Within r2SCAN on r2SCAN+rVV10 geometries, the reaction Si-CH3 + CH3OH → Si-OCH3 + CH4 of one molecule with one Si-CH3 bond in amorphous Si40C44H60 (SiC:H, [H] = 42 at.%) (one 1.89 Å bond taken as a low-product site, its attacked Si bound to 4 C and its leaving C bound to 3 H and 1 Si at 104°, 109° and 122° to the bond) (remark: not checked against measurements; the glass is a bond-switching model) is found to have an encounter complex energy relative to the infinitely separated molecule and glass of 0.11 eV.
Within r2SCAN on r2SCAN+rVV10 geometries, the reaction Ge-Se + H2O → Ge-OH + H-Se of one molecule with one Ge-Se bond in a-GeSe2 (at a typical Ge–Se–Ge linkage of 101°, breaking bond 2.4 Å, target Ge bonded to 4 Se, leaving Se to 2 Ge) (remark: not checked against measurements; a learned potential made the glass) is found to have an encounter complex energy relative to the infinitely separated molecule and glass of -0.23 eV.
Within r2SCAN on r2SCAN+rVV10 geometries, the reaction Al-O + H2O → Al-OH + H-O of one molecule with one Al-O bond in a-LaAlO3 (single representative site, bond length 1.73 Å, nearest neighbors 4 O for the attacked Al and 2 Al and 2 La for the leaving O, whose other bonds lie at 84°, 118° and 131° to the breaking bond) (remark: not checked against measurements; a learned potential made the glass; other bonds change too; the search is unsure in glasses with a metal) is found to have an encounter complex energy relative to the infinitely separated molecule and glass of -0.19 eV.
The reaction Si-C + HCl → Si-Cl + H-C of one molecule with one Si-C bond in amorphous SiOCN network in which 11% of the atoms are hydrogen (simulation cell Si40O40N18C10H14) (for one typical 1.88 Å Si–C bond, with the attacked Si bonded to 2 O, 1 N and 1 C, and the leaving C to 4 Si at 105°, 111° and 122° to the bond) was studied in r2SCAN on r2SCAN+rVV10 geometries (remark: not checked against measurements; the glass is a bond-switching model), where its encounter complex energy relative to the infinitely separated molecule and glass equals -0.20 eV.
The reaction Si-Si + H2 → Si-H + H-Si of one molecule with one Si-Si bond in Si52N56H16 supercell representing Si-rich amorphous SiN:H with 13 at% H (local geometry of one site picked for a low-lying saddle point: 2.26 Å bond from the attacked Si (bound to 3 N, 1 Si) to the leaving Si (bound to 3 N, 1 Si, angles to the bond 96°, 109° and 122°)) was studied in r2SCAN on r2SCAN+rVV10 geometries (remark: not checked against measurements; the glass is a bond-switching model), where its encounter complex energy relative to the infinitely separated molecule and glass equals -0.04 eV.
Within PBE0-D3(BJ) on r2SCAN+rVV10 geometries, the reaction S-S + H2O → S-OH + H-S of one molecule with one S-S bond in a-GeS2 (at one 2.05 Å bond picked for a low product, with the attacked S bonded to 2 S, and the leaving S to 1 S and 1 Ge at an angle of 98° to the bond) (remark: not checked against measurements; a learned potential made the glass) is found to have an encounter complex energy relative to the infinitely separated molecule and glass of -0.38 eV.
The reaction Si-O + H2S → Si-SH + H-O of one molecule with one Si-O bond in amorphous organosilica (SiCOH) with a quarter of its siloxane linkages replaced by Si-CH2-Si (represented by Si32C16O48H32) (for one representative 1.62 Å Si–O bond, attacked Si coordinated by 3 O and 1 C, leaving O by 2 Si, Si–O–Si angle 133°) was studied in r2SCAN+rVV10 (remark: not checked against measurements; the glass is a bond-switching model), where its encounter complex energy relative to the infinitely separated molecule and glass equals -0.60 eV.
The reaction C=C + HCl → C(Cl)-CH of one molecule with one C=C bond in hydrogenated amorphous carbon (a-C:H) with 36% H (modelled as C96H54) (at one 1.32 Å bond picked as typical, with the attacked C bonded to 3 C, and the double bond's other C to 1 H and 2 C at angles of 117° and 122° to the bond) was studied in r2SCAN+rVV10 (remark: not checked against measurements; the glass is a bond-switching model), where its encounter complex energy relative to the infinitely separated molecule and glass equals 1.03 eV.
The reaction Si-N + HBr → Si-Br + H-N of one molecule with one Si-N bond in amorphous Hf2Si2O5N2 (at one 1.78 Å bond picked for a low product and as typical, with the attacked Si bonded to 3 O and 1 N, and the leaving N to 3 Si at angles of 116° and 120° to the bond) was studied in PBE0-D3(BJ) on r2SCAN+rVV10 geometries (remark: not checked against measurements; a learned potential made the glass; other bonds change too; the search is unsure in glasses with a metal), where its encounter complex energy relative to the infinitely separated molecule and glass equals 2.24 eV.
Within r2SCAN on r2SCAN+rVV10 geometries, the reaction As-Se + HCl → As-Cl + H-Se of one molecule with one As-Se bond in a-As2Se3 (for cleavage of one 2.43 Å bond chosen for its low transition- and final-state energies, with attack on As bound to 3 Se and the leaving Se bridging 2 As at 88°) (remark: not checked against measurements; a learned potential made the glass) is found to have an encounter complex energy relative to the infinitely separated molecule and glass of 0.24 eV.
Within rev-vdW-DF2 on r2SCAN+rVV10 geometries, the reaction Hf-O + H2S → Hf-SH + H-O of one molecule with one Hf-O bond in a-HfO2 (one 2.08 Å bond screened for low saddle-point and product energies, nearest neighbours 6 O for the attacked Hf and 3 Hf for the leaving O, whose remaining bonds lie 106° and 147° from this one) (remark: not checked against measurements; a learned potential made the glass; other bonds change too; the search is unsure in glasses with a metal) is found to have an encounter complex energy relative to the infinitely separated molecule and glass of 0.47 eV.
The reaction B-N + HCl → B-Cl + H-N of one molecule with one B-N bond in threefold-coordinated (sp²) amorphous BN (one bond selected for low E_TS, r = 1.44 Å, CN(attacked B) = 3 N, CN(leaving N) = 3 B, θ(B–N–B) = 106° and 112° relative to the bond) was studied in r2SCAN+rVV10 (remark: not checked against measurements; the glass is a bond-switching model), where its encounter complex energy relative to the infinitely separated molecule and glass equals -0.56 eV.
The reaction W-O + H2S → W-SH + H-O of one molecule with one W-O bond in a-WO3 (at one 1.7 Å bond picked for a low transition state, with the attacked W bonded to 4 O, and the leaving O to 1 W) was studied in rev-vdW-DF2 on r2SCAN+rVV10 geometries (remark: not checked against measurements; a learned potential made the glass; other bonds change too; its cells are open ones, with large voids; the search is unsure in glasses with a metal), where its encounter complex energy relative to the infinitely separated molecule and glass equals -0.73 eV.
The reaction Hf-O + H2S → Hf-SH + H-O of one molecule with one Hf-O bond in a-HfSiO4 (for one 1.97 Å Hf–O bond selected for low product energy, attacked Hf coordinated by 6 O, leaving O by 2 Hf, Hf–O–Hf angle 107°) was studied in PBE0-D3(BJ) on r2SCAN+rVV10 geometries (remark: not checked against measurements; a learned potential made the glass; other bonds change too; the search is unsure in glasses with a metal), where its encounter complex energy relative to the infinitely separated molecule and glass equals -1.10 eV.
Within PBE0-D3(BJ) on r2SCAN+rVV10 geometries, the reaction Na-O + NH3 → Na-NH2 + H-O of one molecule with one Na-O bond in a-Na2Si2O5 (one 2.27 Å bond, chosen for its low-lying saddle point, between the attacked Na (bonded to 4 O) and the leaving O (bonded to 1 Si and 3 Na, at 88°, 120° and 139° to the bond)) (remark: not checked against measurements; a learned potential made the glass; other bonds change too; the search is unsure in glasses with a metal; includes a lasting rearrangement of the glass) is found to have an encounter complex energy relative to the infinitely separated molecule and glass of -0.84 eV.
Within r2SCAN+rVV10, the reaction Si-O + H2S → Si-SH + H-O of one molecule with one Si-O bond in borophosphosilicate glass with a 3:2:14 molar ratio of boron to phosphorus to silicon (model composition Si28B6P4O75) (at one 1.66 Å bond in a linkage with Si–O–P angle 123°, chosen for a low saddle-point energy, nearest neighbours 4 O for the attacked Si and 1 P plus 1 Si for the leaving O) (remark: not checked against measurements; the glass is a bond-switching model; other bonds change too; includes a lasting rearrangement of the glass) is found to have an encounter complex energy relative to the infinitely separated molecule and glass of -0.22 eV.
The reaction Te-O + H2O → Te-OH + H-O of one molecule with one Te-O bond in a-TeO2 (at a typical Te–O–Te linkage of 156°, breaking bond 1.86 Å, target Te bonded to 4 O, leaving O to 2 Te) was studied in rev-vdW-DF2 on r2SCAN+rVV10 geometries (remark: not checked against measurements; a learned potential made the glass), where its encounter complex energy relative to the infinitely separated molecule and glass equals -0.32 eV.
Within rev-vdW-DF2 on r2SCAN+rVV10 geometries, the reaction Si-O + NH3 → Si-NH2 + H-O of one molecule with one Si-O bond in densified amorphous SiO2 (at one 1.62 Å bond picked as typical, with the attacked Si bonded to 4 O, and the leaving O to 2 Si at an angle of 125° to the bond) (remark: not checked against measurements; the glass is a bond-switching model; other bonds change too) is found to have an encounter complex energy relative to the infinitely separated molecule and glass of 1.01 eV.
Within rev-vdW-DF2 on r2SCAN+rVV10 geometries, the reaction Si-O + CH3OH → Si-OCH3 + H-O of one molecule with one Si-O bond in amorphous Si2N2O (at one 1.63 Å bond picked for a low transition state, with the attacked Si bonded to 3 O and 1 N, and the leaving O to 2 Si at an angle of 122° to the bond) (remark: not checked against measurements; a learned potential made the glass) is found to have an encounter complex energy relative to the infinitely separated molecule and glass of -0.51 eV.
Within PBE0-D3(BJ) on r2SCAN+rVV10 geometries, the reaction In-O + NH3 → In-NH2 + H-O of one molecule with one In-O bond in amorphous InGaZnO4 (at one 2.19 Å bond picked as typical, with the attacked In bonded to 6 O, and the leaving O to 4 In at angles of 108°, 112° and 139° to the bond) (remark: not checked against measurements; a learned potential made the glass; the search is unsure in glasses with a metal) is found to have an encounter complex energy relative to the infinitely separated molecule and glass of 1.14 eV.